Mg2Cd3STe4(010) surface (Cm, #8), 4.5 Å slab; HISS+SOC; theoretical smallest direct gap 3.369 eV
ZrVSe4 (P2/m, #10), free-standing 2D crystal, number of layers: 1; PET-OMat-S (machine-learned potential) (remark: doubtful: it includes the strain energy of another functional's geometry); energy of formation -0.96 eV/atom